DFT results

three-step thermal ALD of NbSi2 with NbI5, Si2Cl6 and H2 pulses, in that order, on Si-terminated NbSi2(10-12), doses: 10 Pa for 2 s then 100 Pa for 10 s then 100 Pa for 10 s, with 5 s purges
functional: a mean-field microkinetic model on r2SCAN+rVV10//rev-vdW-DF2 (worse than guessing on published processes)
remark: this model missed its lab check; saturation is unsure, as dense layers rebuild the surface; etching; that may be false, as this functional puts deposition too far uphill
net Nb atom uptake per ALD cycle at 200 °C: -0.96 atoms/nm²
net Si atom uptake per ALD cycle at 200 °C: -1.9 atoms/nm²